Simulation summary

Within PBEsol, Pb substituting for Mo in WMoPt2 in Pmm2 (1 in 8) is found to have a substitution energy of 2.4 eV. Within PET-OMAD-S (machine-learned potential), Mg_In in InLiO in Cmmm, No. 65 (-0.8% biaxial strain in the (110) plane (indexed on the ordered cell), 1 in 8) is found to have a substitution energy of -1.2 eV. Within MACE-MPA-0+D3(BJ) (machine-learned potential), Hg_In in ZB indium monophosphide (1 out of 16) is found to have a substitution energy of 0.8 eV. S substituting for P in P in Cmce (1 in 24) was studied in r²SCAN+rVV10 (remark: doubtful: it includes the strain energy of another functional's geometry), where its substitution energy equals 0.9 eV. Al_Mo in ordered W0.5Mo0.5OS in P-6m2, No. 187 (-1% biaxial strain in the (0001) plane (indexed on the ordered cell), 1 in 4) was studied in LDA (remark: doubtful: it includes the strain energy of another functional's geometry), where its substitution energy equals 1.0 eV. N_O (4-fold site) in ordered Hf0.25Zr0.5Ti0.25O2 in Fmm2, No. 42 (1 out of 16) was studied in MACE-MPA-0 (machine-learned potential), where its substitution energy equals 4.7 eV. Within r²SCAN, Co_Ru in ruthenium diboride in Pmmn, No. 59 (1 out of 16) is found to have a substitution energy of 1.1 eV. As_Se in Mg6S5Se in P3m1, No. 156 (1 out of 4) was studied in PBE (remark: doubtful: it includes the strain energy of another functional's geometry), where its substitution energy equals 2.8 eV. Within revTPSS, Sb_Se (site 1 of 3) in ordered HfS0.5Se1.5 in Pm, No. 6 (1 out of 12) (remark: doubtful: it includes the strain energy of another functional's geometry) is found to have a substitution energy of 2.7 eV. Cu_Zn (site 2 of 4) in Mg2Zn4S3Se3 in P3m1, No. 156 (1 out of 12) was studied in PBEsol, where its substitution energy equals 1.8 eV. Nb_Sn in ilmenite-type manganese metastannate (1 out of 8) was studied in r²SCAN, where its substitution energy equals -2.2 eV. P_S (next to 2 Pt and 1 Ta) in TaPt3S2Se6 in Pm, No. 6 (1 out of 6) was studied in PET-OMat-S (machine-learned potential) (remark: doubtful: it includes the strain energy of another functional's geometry), where its substitution energy equals 0.8 eV. Within PBE, P substituting for O (site 2 of 3) in RhIr3O8 in Cmmm (1 in 16) (remark: doubtful: it includes the strain energy of another functional's geometry) is found to have a substitution energy of 2.4 eV. Within SCAN, Si_N (next to 3 Al and 1 Ga) in ordered Ga0.5Al1.5NAs in R3m, No. 160 (1 out of 8) (remark: doubtful: it includes the strain energy of another functional's geometry) is found to have a substitution energy of 1.8 eV. Within r²SCAN, S_N in cubic zirconium(III) nitride (1 out of 16) (remark: doubtful) is found to have a substitution energy of 2.4 eV. Si_Sb in pyrargyrite silver orthothioantimonite (1 out of 4) was studied in SevenNet-l3i5+D3(BJ) (machine-learned potential), where its substitution energy equals -0.3 eV.